DFT results

crystal & case & method & a$_{iso}$(¹⁴N) [MHz] & ¹⁴N anisotropic hyperfine constant b (A∥ = a + 2b) [MHz] & ¹⁴N NQCC [MHz] & Voronoi spin population of the atom [electrons] \\
\hline
w-aluminum nitride & Be-S pair (Be$_\text{Al}$–S$_\text{N}$), charge +1, spin 1/2, about Cs symmetry, nucleus: N with 3 Al at 1.90 Å, with the most spin & PBEsol on HSE06 geometries & 14.8 & 26.6 & 4.37 & 0.577 \\